DFT results

[PBEsol on HSE06 geometries] beta-Si3N4, Si-on-N antisite defect next to a Si-on-N antisite defect (SiN–SiN), charge -1, spin 1/2, on the N site with 3 Si at a mean 1.73 Å and the N site with 3 Si at a mean 1.73 Å, about C1 symmetry, nucleus: Si with 4 N at 1.73 to 1.74 Å, 5.29 Å from the atom with the most spin (remark: this charge is never the stable one; the isotropic part lacks core polarization): Si-29 contact hyperfine constant = -33.7 MHz, b(²⁹Si) (A∥ = a + 2b) = -1.71 MHz
[DD-PBE0 on HSE06 geometries] alpha-quartz SiO2 [P3221], F on O's site next to Hf on Si's site, charge 0, spin 1/2, about C1 symmetry, nucleus: Si with 3 O at 1.61 to 1.62 Å, with the most spin (remark: this charge is never the stable one; the isotropic part lacks core polarization): Si-29 contact hyperfine constant = -742 MHz, b(²⁹Si) (A∥ = a + 2b) = -43.9 MHz
[HSE06 hybrid DFT] 4H-SiC, vanadium on the Si site, 4H polytype, charge -1, spin 1, on the quasi-cubic site of Si, about C3v symmetry, nucleus: Si with 4 C at 1.85 to 1.91 Å, 3.05 Å from the atom with the most spin, mean of 3 alike (remark: the isotropic part lacks core polarization): Si-29 contact hyperfine constant = -16.6 MHz, b(²⁹Si) (A∥ = a + 2b) = -0.90 MHz
[DD-PBE0 on HSE06 geometries] diamond cubic Si, substitutional B next to substitutional Te (BSi–TeSi), charge 0, spin 1/2, about Cs symmetry, nucleus: Si with 4 Si at 2.36 Å, 5.8 Å from the atom with the most spin, mean of 2 alike (remark: the cell is far too small for this state; sensitive to the k-mesh; the isotropic part lacks core polarization): Si-29 contact hyperfine constant = -20.3 MHz, b(²⁹Si) (A∥ = a + 2b) = -0.28 MHz
[PBEsol on HSE06 geometries] Si2N2O [Cmc21], Ni on the Si site (NiSi), charge -1, spin 3/2, about C1 symmetry, nucleus: Si with 1 O at 1.63 Å and 3 N at 1.69 to 1.73 Å, 3.05 Å from the atom with the most spin (remark: the isotropic part lacks core polarization): Si-29 contact hyperfine constant = -1.36 MHz, b(²⁹Si) (A∥ = a + 2b) = -0.42 MHz
[HSE06 hybrid DFT] zincblende Si0.5Ge0.5 [F-43m], F at an interstitial site next to O at an interstitial site (F_{i}–O_{i}), an ordered alloy, charge 0, spin 1/2, about Cs symmetry, nucleus: Si with 4 Ge at 2.39 to 2.43 Å and 1 F at 2.70 Å, 6.13 Å from the atom with the most spin, mean of 2 alike (remark: this charge is never the stable one; sensitive to the k-mesh; the isotropic part lacks core polarization): Si-29 contact hyperfine constant = -8.73 MHz, b(²⁹Si) (A∥ = a + 2b) = -2.85 MHz
[HSE06 hybrid DFT] zircon (ZrSiO4), P on the Si site next to H at an interstitial site (P_{Si}–H_{i}), charge -1, spin 1/2, about C1 symmetry, nucleus: Si with 4 O at 1.62 to 1.63 Å, 3.01 Å from the atom with the most spin (remark: this charge is never the stable one; the isotropic part lacks core polarization): Si-29 contact hyperfine constant = -0.69 MHz, b(²⁹Si) (A∥ = a + 2b) = -0.41 MHz
[r2SCAN on HSE06 geometries] α-Al2O3 [R-3c], C on the O site next to Si on the Al site (CO–SiAl), charge 0, spin 1/2, about C1 symmetry, nucleus: Si with 5 O at 1.79 to 1.99 Å and 1 C at 1.80 Å, part of the defect, 1.8 Å from the atom with the most spin (remark: the isotropic part lacks core polarization): Si-29 contact hyperfine constant = 46.3 MHz, b(²⁹Si) (A∥ = a + 2b) = -1.88 MHz